First-principles data

InGa3N4 (space group Pmn21) was studied in r²SCAN+rVV10, where its B0 equals 184 GPa.
TiSn2Se4 (titanium tin selenide) (space group #55) was studied in r²SCAN+rVV10, where its B0 equals 21 GPa.